DFT results

crystal	symmetry	functional	remark	result
ZrSnSe3	R3m, rhombohedral	HSE06+D3	-	magnetization M 0.00 Bohr magnetons per atom
LaPdGe	Imm2	a learned potential, quasi-harmonic to first order, on a structure that the potential relaxed and DFT didn't	-	MLIP-predicted CLTE at T = 300 K, averaged over the three axes 12.6 ppm/K; Grüneisen parameter γ at 300 K (MLIP) 1.85; thermal pressure coefficient at 300 K from a machine-learning potential 3.48 MPa/K; αa(300 K) from a machine-learned interatomic potential 7.9 ppm/K; b-axis CTE at 300 K (ML potential) 18.6 ppm/K; linear thermal expansion coefficient αc at 300 K calculated with a machine learning interatomic potential 11.3 ppm/K
HgMo3Te2Se4	P-6m2, hexagonal	r²SCAN+rVV10	-	lowest Γ-point optical vibrational wavenumber -14 cm⁻¹; frequency of the highest optical mode at the Γ point (LO–TO splitting included) 348 cm⁻¹
RbMgHF2	P4/mmm	G0W0 with the Bethe-Salpeter equation (from r²SCAN)	estimated for the indirect exciton, with the direct one at 8.10 eV	theoretical G0W0+BSE optical gap 7.99 eV
RbB2F7	Cm, monoclinic	r²SCAN+rVV10	-	D_calc 2.63 g/cm³; signed distance to the hull of all other phases (positive above) 22 meV per atom; atomisation energy per atom 5.12 eV per atom
Mg2Al2Se4S	P-3m1, trigonal	HSE	-	theoretical Eg 2.32 eV
SrMgAsH	P3m1	r²SCAN	-	theoretical Eg 2.10 eV
LiNbRhGa	F-43m, cubic	r²SCAN	-	high-frequency dielectric constant ε∞ 23.29
Hf2BBi	P63/mmc	r²SCAN	-	theoretical Eg 0.00 eV
AlHSe	P3m1	r²SCAN+rVV10	-	ΔHf -0.53 eV per atom
BaBeAlI7	P1, triclinic	r²SCAN+rVV10	-	D_calc 4.22 g/cm³
CsNa2LuF6	P2_1, monoclinic	r²SCAN	without LO-TO splitting	highest-frequency Γ mode without LO–TO splitting 488 cm⁻¹
Ge2Te3Br4	P-3m1, trigonal	HSE	-	theoretical Eg 0.82 eV
BaSi2Se5	Fd-3m	r²SCAN+rVV10	-	ΔHf -1.03 eV per atom
double perovskite Ca2InNbO6	-	r²SCAN	-	hole effective mass in the heaviest direction 5.34 mₑ; energy separation between the highest and second-highest valence bands at the VBM k-point 0.14 eV; minimum CB to CB+1 separation ΔE_min around the CBM 0.00 eV; minimum splitting between the top two valence bands near the VBM 0.00 eV; splitting between the spin-up and spin-down conduction band minima 0.00 eV; absolute VBM offset between spin channels 0.00 eV
strontium metatantalate	P4/mmm, tetragonal	r²SCAN	-	me* 0.45 mₑ